{"formula": "YInN2", "sg": "P4/mmm", "case": "(110)-oriented surface, 9.5 Å thick", "xc": "PBEsol", "surface formation energy [J/m2]": 0.93}
{"formula": "TiSnS2TeSe", "case": "sheet", "xc": "PBEsol", "remark": "doubtful", "electron work function [eV]": 5.59}
{"formula": "ordered Si0.5Ge0.5", "sg": "Cm", "case": "bismuth substituting for germanium (site 3 of 6), 1 of 18 replaced", "xc": "r2SCAN", "remark": "doubtful", "substitution energy [eV]": 1.35}
{"formula": "In3P2As", "sg": "P-3m1", "case": "carbon substituting for phosphorus, 1 of 8 replaced", "xc": "r2SCAN", "lattice parameter along the a axis [Å]": 3.877, "lattice parameter c [Å]": 9.692, "mean dopant–neighbour distance over the 6 closest atoms [Å]": 2.461, "relative change in mean atomic volume [%]": -2.172}
{"formula": "Pd3PtAl3Ge", "sg": "R3", "xc": "r2SCAN", "remark": "doubtful: it includes the strain energy of another functional's geometry", "mixing enthalpy with respect to R3 Pd4Al3Ge and R3 Pt4Al3Ge [meV per atom]": -18.33}
{"formula": "ordered ZnSe0.25Te0.75", "sg": "P-4m2", "case": "neutral zinc vacancy (next to 4 Te), supercell size: 32 atoms, reference: pure elements", "xc": "LDA", "remark": "doubtful: it includes the strain energy of another functional's geometry", "energy of formation [eV]": 1.95}
{"formula": "La2Pd4Ga3Al3", "sg": "P6/mmm", "xc": "PW91", "remark": "doubtful: it includes the strain energy of another functional's geometry", "formation energy per atom [eV per atom]": -0.80}
{"formula": "ordered Cd0.5Zn0.5Al1.5Ga0.5O4", "sg": "P-1", "xc": "PBE", "formation energy per atom [eV per atom]": -2.16}
{"formula": "ordered Cs0.5Li0.5AuS", "sg": "C2/m", "xc": "rev-vdW-DF2", "remark": "doubtful: it includes the strain energy of another functional's geometry", "mixing enthalpy with respect to P-3m1 CsLi3S2 and P-3m1 CsAu3S2 [meV per atom]": -77.70}
{"formula": "MgCdZn4S4Se2", "sg": "C222", "xc": "PBEsol", "remark": "doubtful: it includes the strain energy of another functional's geometry", "mixing enthalpy with respect to I-4m2 MgZn2S2Se and I-4m2 CdZn2S2Se [meV per atom]": -0.454}
{"formula": "rock-salt sodium hydride", "case": "(110)-oriented surface, 3.4 Å thick", "xc": "PBE0@PBE", "CBM depth below vacuum [eV]": 0.88}
{"formula": "argutite (germanium dioxide)", "case": "(101)-oriented surface, 7.3 Å thick", "xc": "r2SCAN", "⟨dNN⟩ [Å]": 1.777, "slab thickness d between the centres of the outermost atoms [Å]": 6.671, "separation of the closest pair of atoms [Å]": 1.736}